Calculated properties

α-cristobalite SiO2(101) with 4.9 Q³ silanols/nm², O atom (in Cl2H2MoO2; bonded to H and Mo; one of 2 alike) of the adsorbed product of the step O-MoCl3(OH)* + H2O → O-MoCl2(OH)2* + HCl (earlier: MoCl5 binds at O-H and loses Cl as HCl, then H2O replaces the grafted group's Cl with OH, releasing HCl), adsorption density 0.61 nm⁻² / r2SCAN ΔSCF on r2SCAN+rVV10 geometries (remark: its lab check passed, but had no case like this; the product may have lower forms) / O 1s core-electron binding energy (CEBE) from the adsorbate-free substrate's vacuum level on a scale anchored to one measured line: 537.72 eV / O 1s chemical shift referenced to the substrate's own O 1s line: -0.26 eV / O 1s BE shift from the substrate line (initial-state part only): 0.63 eV / final-state relaxation term in BE(O 1s) − BE(substrate O 1s): -0.89 eV
TlMo3Te3 (P6_3/m, No. 176), r2SCAN lattice parameters and atomic positions / DFT (PBEsol) (remark: without dispersion, so weakly bound layers or chains may lie too far apart; its Fermi surface is small, so slight doping could change this greatly) / average Fermi velocity: 6.06 ×10⁵ m/s
freestanding (001)-oriented brookite (Pbca) TiO2 film 6 cation layers thick, 2 adsorbed HF per face per 50 Å² surface unit cell, indices based on a 9.2 × 5.4 × 5.1 Å unit cell / r2SCAN+rVV10 (remark: not checked against measurements) / surface stress f along the 5.44 Å cell axis (f > 0 for tension): 0.28 N/m / surface stress component perpendicular to the 5.44 Å axis (positive in tension): -0.63 N/m / surface shear stress magnitude along the 5.44 Å cell vector: 0.02 N/m
InGaZnO4 in the amorphous phase, O atom (bonded to 1 In and 2 Zn; 3.45 Å from the defect) at an O vacancy (charge +2; the missing O was bonded to 1 In and 3 Zn; nearest metals Zn at 2.0 Å, Zn at 2.1 Å, In at 2.3 Å, Zn at 2.6 Å and In at 3.2 Å) / r2SCAN meta-GGA (remark: not checked against measurements; a learned potential made the glass; without the cell's charged background, about 0.2 eV higher per unit of positive charge; with the core hole its sign may differ) / O 1s XPS binding energy shift (initial-state approximation) referenced to the mean of all O sites in the defect-free film: 0.01 eV / ΔEB(O 1s, initial state) with respect to the same site in the defect-free cell: 0.67 eV
NiSi (Pnma), free-standing 0.43 nm diameter [010] nanowire, 4 atoms per repeat, as Ni2Si2, 300 K, current along the wire / PBEsol on rescaled r2SCAN geometries (remark: not checked against measurements; gapped, so only thermal carriers conduct and the value is very unsure) / ballistic conductance: 0.0165 G₀ / G_ballistic/A: 0.0090 ×10¹⁵ S/m² / ballistic G/A as a fraction of the bulk value: 0.0156 / σ/σ_bulk (same constant τ): 0.0074
pristine RuAl (110) facet, intact adsorbed Cr(CO)6, adsorption density 1.00 nm⁻² / r2SCAN on r2SCAN+rVV10 geometries (remark: at best metastable, as a reacted form is lower) / work function Φ of the adsorbate/substrate system: 5.84 eV
O vacancy near the monoclinic-HfO2(001)/amorphous-SiO2 interface, a-SiO2 side, 3.4 Å from interface 1, site with 2 Si nearest neighbors / HSE06 hybrid DFT (remark: one site in one model; a metastable level; this method missed its lab check; includes rebonding) / E_opt(+2→+1) above the valence-band top of monoclinic HfO2: 5.33 eV / reorganization energy in the final charge state, q = +2 → +1: 2.70 eV / E_opt(+1→+2) above the valence-band top of monoclinic HfO2: 0.46 eV / reorganization energy in the final charge state, q = +1 → +2: 2.16 eV / total mass-weighted displacement, +2/+1: 4.5 amu^½ Å
the gas-phase dissociative electron attachment e⁻ + MoO2Br2 → MoO2Br⁻ + Br / r2SCAN-D4//ωB97X-D3(BJ) (remark: not checked against measurements; a ground state's spin is unsure) / thermodynamic energy threshold E_thr at 0 K: 1.39 eV
amorphous Al2O3 surface with an OH density of 7.2 nm⁻², reaction Mo(CO)6 → Mo(CO)5* + CO at a full inhibitor layer of HCOOH (bound by HCOOH + OH* → CHO2* + H2O; 4.5 per nm²), less one molecule per cell,, A = 1.11 nm², P = 10 Pa / transition-state theory on HSE06-D3(BJ)//r2SCAN+rVV10 (remark: not checked against measurements; one patch of a glass that a learned potential made; the slab has a lower form; with estimated vibrations) / log10 of the net turnover frequency in s⁻¹ at 150 °C, neglecting competing reactions: -8.9 / log10 of the net turnover frequency in s⁻¹ at 250 °C, neglecting competing reactions: -7.1 / log10 of the net turnover frequency in s⁻¹ at 350 °C, neglecting competing reactions: -5.9
nickel monoboride (Cmcm, No. 63), (111) single crystal, transport along [1-10], fully diffuse surface scattering (p = 0) / r2SCAN + a Boltzmann size-effect model (remark: not checked against measurements; its bulk resistivity comes from a calculation that missed its lab check) / ρ_film (5 nm, 295 K): 21.7 uOhm cm / ρ_film (10 nm, 295 K): 15.9 uOhm cm / ρ_film (20 nm, 295 K): 12.8 uOhm cm
hydroxylated bixbyite Y2O3(111) surface with 3.1 bridging OH groups per nm², N atom (in C6H6N; bonded to H and C, and to Y of the surface) of the adsorbed product of the step OH* + aniline → NHPh* + H2O, adsorption density 0.52 nm⁻² / PBEsol ΔSCF on r2SCAN+rVV10 geometries (remark: its lab check passed, but had no case like this; the product may have lower forms) / N 1s core-electron binding energy (CEBE) from the adsorbate-free substrate's vacuum level on a scale anchored to one measured line: 401.56 eV
bare W(110) surface, reaction Mo(MeCp)(CO)2(NO) → Mo(MeCp)(CO)(NO)* + CO* (Mo(MeCp)(CO)2(NO) = dicarbonyl(methylcyclopentadienyl)(nitrosyl)molybdenum) at a full inhibitor layer of acetic acid (bound by AcOH → C2H3O2* + ½ H2; 7.4 per nm²), less one molecule per cell,, surface cell area 1.48 nm² / optB88-vdW//r2SCAN+rVV10 (remark: not checked against measurements; other bonds change too; the inhibitors move aside, over an unknown barrier; the top may be a constrained point on the way into the layer) / transition-state level, with the zero of energy at the separated reactants: 2.21 eV / TS energy on the inhibited surface relative to that on the uninhibited surface, each at its best site: 7.78 eV
diplatinum silicide (I4/mmm, No. 139), Pt antisite on the Si site (Pt_Si) / r2SCAN + dilute-defect thermodynamics (remark: not checked against measurements) / apparent defect formation energy at 300 °C, stoichiometric composition: 2.87 eV / apparent activation energy of defect formation at 300 °C for a 0.2 at.% Pt excess: 1.12 eV / apparent activation energy of defect formation at 300 °C for a 0.2 at.% Si excess: 5.77 eV
outward diffusion of H at the Al-terminated Al3Ta(110) surface, 1.4 H atoms/nm², from its most stable site up to 2.15 Å deep to that on the surface, no tunneling / RPBE + harmonic transition-state theory on rescaled rev-vdW-DF2 geometries and vibrations (remark: not checked against measurements) / log₁₀ k (T = 200 °C, k in s⁻¹): 9.9 / log₁₀ k (T = 300 °C, k in s⁻¹): 10.5 / log₁₀ k (T = 400 °C, k in s⁻¹): 10.9
surface-hydroxylated m-HfO2(-111) (2.3 OH_t and 2.3 OH_br per nm²), O atom (bonded to C and Hf, and to Hf of the surface) of intact adsorbed Hf(MeCp)2Me(OMe), adsorption density 0.76 nm⁻² / HSE06 ΔSCF on r2SCAN+rVV10 geometries (remark: not checked against measurements) / core-level O 1s binding-energy shift (relative to O bonded to C and Hf in gaseous Hf(MeCp)2Me(OMe)): 0.21 eV
hexagonal boron nitride, Mo at an interstitial site (Mo_i), best-case growth conditions for incorporation, μ_Mo = 0 eV with the elemental standard state as zero / r2SCAN+rVV10 with HSE06 band edges (remark: a lower state may be missing; an unsure finite-size correction; not checked against measurements) / formation energy at the VBM for charge state +3: 1.97 eV / formation energy at the VBM for charge state +2: 1.17 eV
amorphous InGaZnO_x (In/Ga/Zn molar ratio 1/2/1), O atom (neighbours Ga at 1.82 Å (which has 4 O), Zn at 2.01 Å (5 O), In at 2.10 Å (6 O)), pristine, quenched model 3, 1 eV broadening, energies calibrated against the measured ZnO peak / r2SCAN with a full core hole (remark: such values missed their lab check; a learned potential made the glass) / oxygen K-edge XAS onset (0.25 Mb cross-section threshold): 531.95 eV / centre of gravity of the oxygen K-edge X-ray absorption spectrum over 528–548 eV: 538.60 eV / O K-edge NEXAFS peak position (1st of 3): 533.4 eV / photon energy of O K-edge absorption peak 2 of 3: 536.1 eV / energy position of peak 3 of 3 in the O K-edge absorption spectrum: 538.2 eV
the gas-phase reaction Zn(NiPr2)2 → Zn(NHiPr)(NiPr2) + propene / ωB97M-V//PBE0-D3(BJ) (remark: not checked against measurements) / enthalpy of reaction at 298 K: 77.0 kJ mol⁻¹ / ΔG (298 K, 1 bar): 18 kJ mol⁻¹ / ΔG (500 K, 1 bar): -24 kJ mol⁻¹ / ΔG (700 K, 1 bar): -66 kJ mol⁻¹
amorphous In-Ga oxide (In:Ga = 2:1), In atom (bonded to 6 O; to 7 O without the defect; 2.39 Å from the defect) at an O vacancy (charge +2; the missing O was bonded to 3 In and 1 Ga; nearest metals In at 2.1 Å, Ga at 2.1 Å, In at 2.4 Å, In at 2.7 Å and Ga at 3.1 Å) / r2SCAN meta-GGA (remark: such values missed their lab check, which had only other elements; a learned potential made the glass) / QCC C_Q for In-115: -208 MHz / EFG tensor asymmetry: 0.35
substrate-free film of 4 cation layers cut parallel to (10-10) from a wurtzite-type ZnO crystal (P63mc), adsorbate-free / one-shot HSE06 on r2SCAN+rVV10 orbitals and geometries (remark: this method missed its lab check; the k-mesh can miss a band edge) / ionisation energy from the bulk band edge (mean of both faces): 7.38 eV
gas-phase dissociative ionization e⁻ + dmae → CH2NMe2 + HCHO⁺ + 2 e⁻, parent molecule: 2-dimethylaminoethoxyl radical / PBE0-D3(BJ)//ωB97X-D3(BJ) (remark: not checked against measurements) / thermodynamic energy threshold E_thr at 0 K: 11.06 eV
wz-Al0.83Sc0.17N with a cation-site Ga concentration of 50%, cell relaxed to zero stress, single Ga24Al16Sc8N48 SQS, all units switched together via the layered hexagonal phase / DFT (PBEsol) (remark: the same calculation in r2SCAN+rVV10 missed its lab check; real films switch at far lower fields) / intrinsic Ec from the steepest slope of the path (forward): 27.1 MV/cm / backward-switching intrinsic Ec, from the steepest gradient of the energy–polarization path: 26.9 MV/cm
hydrogen-free a-SiOC containing 9 at.% carbon (Si42C10O64 cell), one H2O molecule, diffusion-path bottleneck for a single cell, surrounding ring of 7 Si, 2 C and 5 O, nearest atom of the undisturbed glass 1.54 Å from the centre, closest gas–glass pair H–O at 1.69 Å, evaluated at the transition state / r2SCAN+rVV10 (remark: the glass is a bond-switching model; for the intact gas, which may also react with the glass) / 7th highest harmonic frequency of the guest (host atoms fixed): 390 cm-1 / 8th highest harmonic frequency of the guest (host atoms fixed): 300 cm-1
aqueous Ga-O scission with HF2⁻ as the etching species (Ga(OH)2(H2O)-OGa(OH)2(H2O) cluster for Ga2O3), plus 3 explicit H2O, etchant conc. 1 M, route beginning with attachment of the incoming group to the metal / ωB97M-V/C-PCM//B3LYP-D4 (remark: this method missed its lab check; in ωB97M-V/SMD it lies below a neighboring minimum, so is no barrier from that side; includes the metal's uptake of water; the metal may hold too few waters; forms with a further bridge, which can be much lower, were left out) / Gibbs energy of activation for TS1 measured from the separated reactants (Ga-F formation and H transfer, 25 °C): -5.4 kJ mol⁻¹ / free energy of the second transition state (Ga–F bond formation and hydrogen transfer) with respect to the isolated reactants at 25 °C: -27.5 kJ mol⁻¹ / ΔG‡ for Ga-O bond cleavage via TS3 measured from the separated reactants at 25 °C: -38.4 kJ mol⁻¹